Calculated properties

With r²SCAN+rVV10, we obtain for ErCo(CN)6·4H2O in Cmcm a distance to the next valence band of 0.00 eV.
With DFT-r2SCAN, we obtain for Bi1 O6 Sb1 Zn2 in R3 a distance to the next valence band of 0.60 eV.
Calculations on Bi1 Cu1 O1 Se2 Sr1 in P21/m with DFT-r2SCAN yield a distance to the next valence band of 0.01 eV.
With r²SCAN+rVV10, we obtain for HgCl2·H2O in Cmc21 a distance to the next valence band of 0.18 eV.